Computed values

Within r2SCAN+rVV10, one Kr atom in amorphous-phase SiO$_2$ (at the TS, bottleneck of one cell, ring = 7 Si + 7 O, d(bottleneck center–nearest atom) = 2.11 Å in the unperturbed host, guest–host d$_{min}$ = 2.77 Å for Kr···O) (remark: a learned potential made the glass) is found to have a QTAIM charge of Kr of 0.02 e, a displacement of the most displaced atom of the amorphous host of 0.75 angstrom and a ΔE$_{strain}$ of the amorphous host of 0.73 eV.
One Kr atom in amorphous-phase Si$_2$N$_2$O (guest stationary in the most stable position of one cell, its centre 2.63 Å from the nearest atom of the empty glass, nearest guest–host pair Kr–O at 2.82 Å) was studied in r2SCAN+rVV10 (remark: a learned potential made the glass), where its QTAIM charge of Kr equals 0.02 e, its displacement of the most displaced atom of the amorphous host equals 0.19 angstrom and its ΔE$_{strain}$ of the amorphous host equals 0.16 eV.
Within r2SCAN+rVV10, one Kr atom in hydrogenated amorphous silicon carbonitride (SiCN:H) with 39% H (modelled as Si36N22C28H54) (at one cell's bottleneck, centred 2 Å from the nearest atom of the undisturbed glass, closest contact Kr to H 2.26 Å, at the transition state) (remark: the glass is a bond-switching model) is found to have a QTAIM charge of Kr of 0.00 e, a displacement of the most displaced atom of the amorphous host of 0.56 angstrom and a ΔE$_{strain}$ of the amorphous host of 0.39 eV.
One Kr atom in F-doped silicon oxide (SiOF) with 7 at.% F (amorphous Si$_{36}$F$_8$O$_{68}$ model) (guest stationary in the most stable position of one cell, its centre 3.35 Å from the nearest atom of the empty glass, nearest guest–host pair Kr–F at 3.39 Å) was studied in r2SCAN+rVV10 (remark: the glass is a bond-switching model), where its QTAIM charge of Kr equals 0.01 e, its displacement of the most displaced atom of the amorphous host equals 0.12 angstrom and its ΔE$_{strain}$ of the amorphous host equals 0.01 eV.